Simulation summary

We ran PBEsol ΔSCF on r²SCAN+rVV10 geometries on a Cl atom (in Cl2HMoO2; bonded to Mo; accepting an H bond from O; one of 2 alike) of the adsorbed product of the step O-MoOCl3* + H2O → O-MoOCl2(OH)* + HCl (earlier: MoOCl4 binds at O-H and loses Cl as HCl) on α-cristobalite SiO2(101) with 4.9 single silanols per nm² (coverage 0.61 per nm²) (remark: its lab check passed, but had no case like this; the product may have lower forms) and found that its Cl 2p3/2 binding energy (referenced to the vacuum level of the adsorbate-free surface, calibrated to one measured line) is 204.44 eV. We ran PBEsol ΔSCF on r²SCAN+rVV10 geometries on a Cl atom (in Cl2HSi; bonded to Si; accepting an H bond from O; one of 2 alike) of the adsorbed product of the step O-H* + SiHCl3 → O-SiHCl2* + HCl on surface-hydroxylated (0001) α-Al₂O₃ (areal density of bridging OH = 15.3 nm⁻²) (adsorbed at an areal density of 0.73/nm²) (remark: its lab check passed, but had no case like this; the product may have lower forms) and found that its Cl 2p3/2 binding energy (referenced to the vacuum level of the adsorbate-free surface, calibrated to one measured line) is 204.08 eV. When a Cl atom (in ClH2Si; bonded to Si, and to Zn of the surface) of reacted SiH2Cl2 (split into ClH2Si (on O and Zn) and Cl (on Ga)) on bare a-InGaZnO₄ surface (adsorbed at an areal density of 0.86/nm²) is calculated with HSE06 ΔSCF on r²SCAN+rVV10 geometries (remark: its lab check passed, but had no case like this; one small patch, and a learned potential made the glass; other products may be lower), the Cl 2p3/2 binding energy (referenced to the vacuum level of the adsorbate-free surface, calibrated to one measured line) is 206.20 eV. When a Cl atom (bonded to Zr, and to Ru of the surface; one of 2 alike) of intact adsorbed ZrCl4 on Ru(0001)-p(2×2)-O (θ = 1/4, hcp sites) (adsorbed at an areal density of 0.99/nm²) is calculated with r²SCAN ΔSCF on r²SCAN+rVV10 geometries (remark: its lab check passed, but had no case like this), the Cl 2p3/2 core-electron binding energy (CEBE) from E_F on a scale anchored to one measured line is 198.48 eV. We ran r²SCAN ΔSCF on r²SCAN+rVV10 geometries on a Cl atom (bonded to Si; one of 2 alike) of intact adsorbed SiCl2 on adsorbate-free (111) surface of CoSi₂ with Si/Co/Si as its top three atomic layers (adsorbed at an areal density of 0.91/nm²) (remark: its lab check passed, but had no case like this) and found that its Cl 2p3/2 core-electron binding energy (CEBE) from E_F on a scale anchored to one measured line is 198.91 eV. When a Cl atom (bonded to Zr; one of 4 alike) of intact adsorbed ZrCl4 on Si(100)-(2×1) with one NH₂ and one H coadsorbed on each dimer in a non-alternating arrangement along the row (adsorbed at an areal density of 0.85/nm²) is calculated with r²SCAN ΔSCF on r²SCAN+rVV10 geometries (remark: its lab check passed, but had no case like this), the Cl 2p3/2 binding energy (referenced to the vacuum level of the adsorbate-free surface, calibrated to one measured line) is 202.67 eV. When a Cl atom (in Cl3Si; bonded to Si; one of 2 alike) of reacted SiCl4 (split into Cl3Si (on Ir and O) and Cl (on Ir)) on O-covered Ir(111) (0.25 ML, fcc sites, 2×2) (adsorbed at an areal density of 0.98/nm²) is calculated with PBEsol ΔSCF on r²SCAN+rVV10 geometries (remark: its lab check passed, but had no case like this; other products may be lower), the Cl 2p3/2 core-electron binding energy (CEBE) from E_F on a scale anchored to one measured line is 199.34 eV. We ran HSE06 ΔSCF on r²SCAN+rVV10 geometries on a Cl atom (bonded to Mo, and to Hf of the surface; one of 2 alike) of intact adsorbed MoO2Cl2 on bare monoclinic HfO2(-111) (coverage 0.76 per nm²) (remark: its lab check passed, but had no case like this) and found that its Cl 2p3/2 binding energy (referenced to the vacuum level of the adsorbate-free surface, calibrated to one measured line) is 203.95 eV. We ran RPBE ΔSCF on r²SCAN+rVV10 geometries on a Cl atom (in Cl2Ga; bonded to Ga) of reacted GaCl3 (split into Cl2Ga (on Ni and Si) and Cl (on Si)) on pristine (010) facet of Pnma NiSi (smallest lattice constant b) (adsorbed at an areal density of 0.89/nm²) (remark: its lab check passed, but had no case like this; the thin slab distorts; the surface is metastable, as it has a lower form; other products may be lower) and found that its Cl 2p3/2 core-electron binding energy (CEBE) from E_F on a scale anchored to one measured line is 197.88 eV. When a Cl atom (bonded to Ti of the surface) of reacted TaCl5 (split into Cl4Ta (on Si and Ti) and Cl (on Ti)) on bare, unpassivated (001) surface of the C54 polymorph of TiSi₂ (adsorbed at an areal density of 0.64/nm²) is calculated with r²SCAN ΔSCF on r²SCAN+rVV10 geometries (remark: its lab check passed, but had no case like this; the thin slab distorts; the surface is metastable, as it has a lower form; other products may be lower), the Cl 2p3/2 core-electron binding energy (CEBE) from E_F on a scale anchored to one measured line is 198.06 eV. When a Cl atom (bonded to Al of the surface) of reacted SiMe3Cl (split into C3H9Si (on Al and N) and Cl (on Al)) on clean (101̄0) surface of AlN (adsorbed at an areal density of 1.08/nm²) is calculated with PBEsol ΔSCF on r²SCAN+rVV10 geometries (remark: its lab check passed, but had no case like this; other products may be lower), the Cl 2p3/2 binding energy (referenced to the vacuum level of the adsorbate-free surface, calibrated to one measured line) is 203.54 eV.